Simulation summary

According to optB88-vdW, Y substituting for La in LaPt2Ag3 in P6/mmm (1 in 6) (remark: doubtful: it includes the strain energy of another functional's geometry) has a substitution energy E_sub of 0.39 eV.
At the SCAN+rVV10 level, a bismuth-for-silicon substitution in Sn6SiO8 in F-43m, #216 (site fraction 1/4) (remark: doubtful: it includes the strain energy of another functional's geometry) shows a substitution energy E_sub of 7.40 eV.
According to DFT (r2SCAN), an arsenic-for-oxygen substitution in cubic SrTiO3 in Pm-3m, #221 (site fraction 1/24) (remark: doubtful: the cell's symmetry or starting geometry may have kept it from a lower structure) has a substitution energy E_sub of 9.63 eV.
At the hybrid DFT (HSE06) level, a cadmium-for-magnesium substitution in MgPtAgGa in F-43m, #216 (site fraction 1/8) shows a substitution energy E_sub of 0.98 eV.
At the PET-OMat-S (machine-learned potential) level, a scandium-for-plutonium substitution in PuRuB4 in Cmmm, #65 (site fraction 1/4) (remark: not the ground state) shows a substitution energy E_sub of -0.11 eV.
According to hybrid DFT (HSE06), an aluminum-for-nickel substitution in CaNi4Ga8 in C2/m, #12 (site fraction 1/8) has a substitution energy E_sub of 0.97 eV.
According to rev-vdW-DF2, an arsenic-for-niobium substitution (site 1 of 2) in NbSe2 in P6_3/mmc, #194 (site fraction 1/12) (remark: doubtful: it includes the strain energy of another functional's geometry) has a substitution energy E_sub of 3.21 eV.
At the MACE-MPA-0 (machine-learned potential) level, an iron-for-silicon substitution in hexagonal Ti5Si3 (site fraction 1/12) shows a substitution energy E_sub of 2.01 eV.
At the TM level, a hafnium-for-lanthanum substitution (next to 4 La and 12 Pt) in La3YPt8 in Cm, #8 (site fraction 1/9) (remark: doubtful: it includes the strain energy of another functional's geometry) shows a substitution energy E_sub of 1.50 eV.
According to PET-MAD-S 1.6 (machine-learned potential), a bismuth-for-antimony substitution (4-fold site) in Y2Ni4GeSb3 in P-4m2, #115 (site fraction 1/12) has a substitution energy E_sub of 1.06 eV.
At the hybrid DFT (HSE06) level, Bi substituting for Te (site 6 of 6) in Be2HgZn3Te6 in Cm (1 in 18) shows a substitution energy E_sub of 2.29 eV.
According to DFT (r2SCAN), a silicon-for-arsenic substitution in BaCaAs2 in P-6m2, #187 (site fraction 1/16) has a substitution energy E_sub of 2.17 eV.
At the MACE-MPA-0+D3(BJ) (machine-learned potential) level, a silicon-for-arsenic substitution in Sb2AsS2 in C2/m, #12 (site fraction 1/6) shows a substitution energy E_sub of 0.54 eV.
According to LAK, a cadmium-for-lithium substitution in LiCaSb in Pnma, #62 (site fraction 1/8) (remark: doubtful: it includes the strain energy of another functional's geometry) has a substitution energy E_sub of 1.55 eV.
At the DFT (r2SCAN) level, Cd substituting for Cu in CuSnSb in F-43m (1 in 8) (remark: doubtful) shows a substitution energy E_sub of 0.48 eV.
According to SevenNet-0 (machine-learned potential), a molybdenum-for-hafnium substitution (site 1 of 2) in Hf2CSe in R3m, #160 (site fraction 1/14) has a substitution energy E_sub of 2.03 eV.